TiPdCuAu (space group I-4m2) by WC -> magnetic moment per atom 0.07 μ_B/atom
YMn2Al2C (space group P4/mmm) by PBEsol -> magnetic moment per atom 0.30 μ_B/atom
AgCoP (space group F-43m) by rev-vdW-DF2 -> magnetic moment per atom 0.23 μ_B/atom
RePtMo2S8 (space group P-6m2) by rVV10 -> magnetic moment per atom 0.04 μ_B/atom
Sr6AlFeO2 (space group Fm-3m) by PBEsol+SOC -> magnetic moment per atom 0.18 μ_B/atom
YCuMnGe2 (space group I-4m2), +0.75% uniaxial strain along [110] by HISS -> magnetic moment per atom 0.82 μ_B/atom
ScTi5W2Zn4 (space group I4/mmm) by PBEsol -> magnetic moment per atom 0.03 μ_B/atom
Zr2FeRh (space group P4/mmm) by PBEsol -> magnetic moment per atom 0.19 μ_B/atom
TiVSn2O8 (space group Immm) by MS-B86bl -> magnetic moment per atom 0.08 μ_B/atom
HfV2N (space group P4/nmm), on the lattice of HfTa2N by r2SCAN+D3(BJ) (remark: doubtful) -> magnetic moment per atom 0.25 μ_B/atom
Fe3Ga (space group Immm), +2% uniaxial strain along [010] by PBEsol+SOC -> magnetic moment per atom 1.73 μ_B/atom
VPdSb (space group F-43m), at 2.5 GPa by HSE06 -> magnetic moment per atom 0.70 μ_B/atom
VHf2S2Se4 (space group C2) by HSE06 -> magnetic moment per atom 0.11 μ_B/atom
Cu3Co (space group Pm-3m) by r2SCAN -> magnetic moment per atom 0.43 μ_B/atom
LaNdIn2O2 (space group Imma) by HSE06 -> magnetic moment per atom 0.52 μ_B/atom
half-Heusler ErPtBi by HSEsol -> magnetic moment per atom 1.00 μ_B/atom